DFT results

crystal & theory & Nb-F distance (new bond in the first product) [Å] & Nb-F Mayer bond order (new bond in the first product) & Hirshfeld charge on the Nb in the first product [e] & H-Cl distance (new bond in the second product) [Å] & H-Cl Mayer bond order (new bond in the second product) \\
\hline
protonolysis reaction NbCl$_4$F(g) + HF(g) → NbCl$_3$F$_2$(g) + HCl(g) & ωB97X-D3(BJ) & 1.86 & 0.97 & 0.87 & 1.28 & 0.99 \\